Computed values

- Rh2PdSi (Pnma, No. 62), spin-orbit: if heavy: phonons alone in r²SCAN, at 300 K phonon contribution to the electrical resistivity at 300 K 28.61 μΩ·cm, electron mean free path at 300 K 6.1 nm
- V4CN2 (Cmmm): r²SCAN density 6.04 g/cc, E_hull (compound itself excluded from the hull) 70 meV/atom, cohesive energy E_c 6.09 eV atom⁻¹, electronic density of states at the Fermi level N(E_F) 0.58 per eV per atom